Calculated properties

monoclinic AsIn₄NSb₂ [Pm]; r²SCAN; mean atomic volume 27.4 Å^3/atom
orthorhombic Cu₅Mg [Cmmm]; PBEsol; incompressibility 128 GPa